First-principles data

HSE06 on r2SCAN geometries predicts that an O atom (bonded to 1 Ga and 2 Zn; 2.63 Å from the defect) at an O vacancy with one H 2.0 Å away (charge -1; as H on metal; the missing O was bonded to 1 In and 2 Ga; the metals nearest to the vacant site are Ga at 1.5 Å, In at 1.6 Å, Ga at 2.3 Å, Ga at 3.3 Å and Zn at 3.6 Å) in amorphous mixed oxide of indium, gallium and zinc in the atomic proportions 1:4:1 (remark: such values missed their lab check; a learned potential made the glass; metals trap two of the electrons, and in HSE06 such forms are almost never as stable as charge +1) has a nuclear quadrupole coupling constant C_Q of ¹⁷O of 6.01 MHz.
r2SCAN+rVV10 predicts that WS2 in P63/mmc (2H polytype, in tension along [10-10], other stresses relaxed) has a deformation energy ΔE at 1% strain in tension of 1.3 meV/atom, a deformation energy ΔE at 2.5% strain in tension of 8.1 meV/atom, a deformation energy ΔE at 5% strain in tension of 30.7 meV/atom, a deformation energy ΔE at 7.5% strain in tension of 65.6 meV/atom, a deformation energy ΔE at 10% strain in tension of 110.7 meV/atom and a deformation energy ΔE at 12.5% strain in tension of 164.2 meV/atom.
optB86b-vdW on r2SCAN geometries predicts that In on P's site in MoP in P-6m2 (rich limits set by the pure elements or spontaneous vacancies, ignoring other compounds) (remark: not checked against measurements) has a defect formation energy of dissolved In, Mo-rich chemical potentials, bulk In reference of 2.13 eV and a defect formation energy of dissolved In, P-rich chemical potentials, bulk In reference of 3.50 eV.
r2SCAN+rVV10//rev-vdW-DF2 predicts that CO$_{2}$ on the Ni-terminated (100) surface of δ-Ni$_{2}$Si (axes b < a < c) bearing 5.7 CO species per nm² (simulation cell of 1.05 nm² in the surface plane) (remark: the same calculation in rev-vdW-DF2 missed its lab check on clean surfaces; it binds differently on the clean surface) has a change in adsorption energy relative to the clean surface (positive = weaker binding) of 0.34 eV.
one-shot HSE06 on r2SCAN+rVV10 orbitals and geometries gives a vacuum-separated Hf$_{0.5}$Zr$_{0.5}$O$_{2}$ (010) slab containing 6 cation planes and constructed from the non-centrosymmetric orthorhombic structure (space group Pca2_1) (polar axis c, Hf and Zr in alternate planes, 2×1 cell, bare, doped with 2 Gd for Hf and 1 O vacancy per 53 Å² cell, dopants in the outermost cation layer) (remark: not checked against measurements; the k-mesh can miss a band edge; 4f levels left out) an ionisation energy at the face closer to the dopants of 7.07 eV, an IE (face away from the dopants) of 8.85 eV, an electron affinity (EA) at the face closest to the dopants of 2.26 eV, an electron affinity of the far surface of 4.04 eV and a computed energy band gap (counting any surface states) of 4.8 eV.
GGA-PBEsol gives P diffusion along the Σ11 (113)[1$\bar{1}$0] symmetric tilt grain boundary in fcc Cu (remark: the same calculation in r2SCAN missed its lab check) a substitutional P energy relative to the most stable P site there of 0.00 eV, a ΔE(P_Cu–V_Cu) vs. the lowest-energy P configuration there of 0.88 eV and a relative energy of the P interstitial or interstitialcy, referenced to the most stable P state there of 0.74 eV.
RPBE on r2SCAN geometries predicts that cobalt diffusion by exchange with a vacancy in Mo$_{3}$Al in Pm$\bar{3}$n (substituting for Mo, as a complex with a vacant Mo site) has a Co magnetic moment in the lowest-energy configuration of 0 μB.
ωB97X-D3(BJ) predicts that the product complex of the gas-phase ligand exchange TaH3I2 + AlH3 → TaH4I + AlH2I (singlet) has a Mayer bond order of the extra hydrogen–aluminum bond connecting the two reactant fragments of 0.53 and a total Hirshfeld charge of the reactant 1 fragment of -0.11 e.